Simulation summary

1. (10-10)-oriented β-phase Si3N4 with 3 Br in place of each of 0.8 N atoms per nm² of its originally bare surface, surface area of 1.32 nm² per cell: r2SCAN+rVV10 (remark: a rebuilt layer, which a real surface needn't reach) vacuum-referenced VBM of the slab's upper half -6.37 eV, CBM of the slab's upper half vs. vacuum -2.97 eV
2. bare diamond(100), with symmetric dimers (2×1), surface area of 1.01 nm² per cell: r2SCAN+rVV10 (remark: r2SCAN+rVV10's magnetism here may be an artefact) vacuum-referenced VBM of the slab's upper half -5.97 eV, CBM of the slab's upper half vs. vacuum -4.09 eV
3. AlN(10-10), with one NH2 on each top Al and one H on each top N, after replacing 4.3 NH2 per nm² by Br, 0.93 nm² cell: HSE06//r2SCAN+rVV10 vacuum-referenced VBM of the slab's upper half -6.87 eV, CBM of the slab's upper half vs. vacuum -1.43 eV
4. initially bare GaAs(110), after adsorbing 17.7 O per nm², 1.35 nm² cell: r2SCAN+rVV10 (remark: a rebuilt layer, which a real surface needn't reach; this method missed its lab check on level shifts) vacuum-referenced VBM of the slab's upper half -5.94 eV, CBM of the slab's upper half vs. vacuum -3.94 eV
5. Si0.5Ge0.5(100)-p(2×2) buckled dimers + 13.1 H/nm² (adsorbed on the bare surface), surface area of 1.23 nm² per cell: r2SCAN+rVV10 (remark: a rebuilt layer, which a real surface needn't reach; one random arrangement of the alloy; this method missed its lab check on level shifts) vacuum-referenced VBM of the slab's upper half -5.07 eV, CBM of the slab's upper half vs. vacuum -3.47 eV
6. fluorinated (111) facet of bixbyite-structured Y2O3 carrying 3.1 bridging fluorine atoms per square nanometer, after taking up 3.1 HF per square nanometer, surface area of 1.94 nm² per cell: HSE06//r2SCAN+rVV10 (remark: a rebuilt layer, which a real surface needn't reach) vacuum-referenced VBM of the slab's upper half -5.91 eV, CBM of the slab's upper half vs. vacuum -1.00 eV
7. 4H-polytype SiC(000-1) with a single H on each top C atom, after it has adsorbed 6.1 O per nm², surface area of 0.98 nm² per cell: r2SCAN+rVV10 (remark: a rebuilt layer, which a real surface needn't reach; on the hexagonally stacked one of this polytype's two terraces; this coverage is unstable against its neighbours, or a lower structure was missed; this method missed its lab check on level shifts) vacuum-referenced VBM of the slab's upper half -3.69 eV, CBM of the slab's upper half vs. vacuum -1.50 eV
8. Ge(111):H (one H per top Ge atom) after 2.4 nm⁻² of the H is displaced by Br, surface area of 1.25 nm² per cell: r2SCAN+rVV10 (remark: this method missed its lab check on level shifts) vacuum-referenced VBM of the slab's upper half -5.29 eV, CBM of the slab's upper half vs. vacuum -4.50 eV
9. α-quartz SiO2(0001) after exchange of 1.4 O/nm² for Cl at a Cl:O ratio of 2:1, starting from the bare siloxane termination, surface area of 1.44 nm² per cell: r2SCAN+rVV10 (remark: a rebuilt layer, which a real surface needn't reach) vacuum-referenced VBM of the slab's upper half -8.63 eV, CBM of the slab's upper half vs. vacuum -2.30 eV
10. initially bare Si(111), with adatoms and rest atoms (2×2), after adsorbing 7.8 HF per nm², 1.53 nm² cell: r2SCAN+rVV10 (remark: a rebuilt layer, which a real surface needn't reach; this method missed its lab check on level shifts) vacuum-referenced VBM of the slab's upper half -6.15 eV, CBM of the slab's upper half vs. vacuum -4.79 eV
11. initially bare InP(110), after adsorbing 5.4 I per nm², 1.47 nm² cell: HSE06//r2SCAN+rVV10 (remark: a rebuilt layer, which a real surface needn't reach; r2SCAN+rVV10 missed its lab check on level shifts) vacuum-referenced VBM of the slab's upper half -6.56 eV, CBM of the slab's upper half vs. vacuum -4.77 eV
12. initially bare hexagonal La2O3(0001), after replacing 7.5 O per nm² by 2 Cl each, 1.20 nm² cell: HSE06//r2SCAN+rVV10 (remark: a rebuilt layer, which a real surface needn't reach) vacuum-referenced VBM of the slab's upper half -8.34 eV, CBM of the slab's upper half vs. vacuum -3.51 eV